At the r²SCAN level, SrMgAg5 (space group I-4m2) (+0.75% uniaxial strain along [001]) shows a lowest optical phonon at the zone centre (negative if imaginary) of 64.19 cm⁻¹.